We ran r²SCAN+rVV10 on Mg$_{3}$Rb$_{4}$Cl$_{10}$ [No. 139] and found that its net magnetic moment μ is 0.00 μ_B/atom.

We ran HSE06 on NiLaO$_{3}$ [No. 148] (remark: the magnetic order is undecided) and found that its net magnetic moment μ is 0.00 μ_B/atom.